[r²SCAN+rVV10] unsupported (110) nanosheet comprising 8 cationic layers of orthorhombic Pca21-Hf0.5Zr0.5O2, P ∥ c, alt. Hf/Zr planes, O swapped for 2 Cl on both sides, 1× per side per 37 Å² (remark: not checked against measurements): interlayer relaxation between cation layers 1 and 2 relative to the bulk (numbered from the surface, averaged over both faces) = -3.8 %, interlayer relaxation between cation layers 2 and 3 relative to the bulk (numbered from the surface, averaged over both faces) = 1.4 %, interlayer relaxation between cation layers 3 and 4 relative to the bulk (numbered from the surface, averaged over both faces) = 0.1 %, interlayer relaxation between cation layers 4 and 5 relative to the bulk (numbered from the surface, averaged over both faces) = -0.1 %